formula  space group  case  theory  remark  result
triclinic Fe₄SbAs₃S₄  #1  -  r²SCAN  -  calculated electronic band gap 0.84 eV
V2HfSi  Fm-3m  -  GGA-PBEsol  doubtful: the average over energy may be far from the value at the Fermi level itself, and can even change the other way  density of electronic states g(E) within roughly 0.4 eV on either side of the Fermi level 1.140 states/eV per atom
BaAlSiH  P3m1  (11-20) surface, 4.3 Å film  GGA-PBE  doubtful: it includes the strain energy of another functional's geometry  E_surf 0.77 J m-2
beta-elemental mercury  -  (100) surface, t_film = 13.3 Å  PET-OMAD-S (machine-learned potential)  doubtful  E_surf 0.36 J m-2
brucite-type H₂MnO₂  -  2D form, N = 3 layers  DFT-LDA  not the ground state; doubtful: the gap is so narrow that the bands may be crossed or inverted  calculated electronic band gap 0.09 eV
Ti5Ge3  P63/mcm  neutral Ti vacancy (8-fold site), 32-atom cell, Ti-rich  PET-MAD-S 1.6 (machine-learned potential)  -  E_f 2.42 eV
cubic Nb₃As  #223  Ge dopant on an As site, 25% Ge substitution  GGA-PBEsol  -  density of electronic states g(E) within roughly 0.4 eV on either side of the Fermi level 0.821 states/eV per atom
monoclinic Pt₂Ni₂GeSi₃  #6  Pd dopant on a Pt site (site 1 of 2), 25% Pd substitution  GGA-PBEsol  -  cell parameter a 5.397 Å; lattice parameter b 3.447 Å; c lattice constant 5.859 Å; average distance from the dopant site to its 10 nearest neighbors 2.632 Å; ΔV/V (per-atom volumes) -0.338 %